Simulation summary

formula; space group; case; method; remark; result
ZrHfNbN3; P3m1; -; HSE03; -; density of states within about 0.2 eV of the Fermi level 0.289 states/eV per atom
LiBa2AgAs2; P-6m2; -; OFR2; -; energy of formation -0.99 eV/atom
rock-salt MgSe; Fm-3m; at 3 GPa; PET-OMAD-S (machine-learned potential); -; "mean lattice thermal conductivity at 300 K 14.51 W/(m K); mean lattice thermal conductivity at 300 K with a single isotope of each element 15.13 W/(m K)"
V8Pd; I4/mmm; -; AM05; doubtful: it includes the strain energy of another functional's geometry; energy of formation -0.10 eV/atom
H5NCl2; Imm2; at 4 GPa; r²SCAN+D3(BJ); -; lowest optical phonon at the zone centre (negative if imaginary) 126.5 cm⁻¹
W5Mo; P4/mmm; -; vdW-DF2; -; calculated band gap 0.00 eV
Ca6Si2SO; C2/m; -; r²SCAN+rVV10; -; hole mass (harmonic mean over directions) 0.245 m_e
WNbGeSi3; P4/mmm; -; PBEsol; -; bulk modulus 198 GPa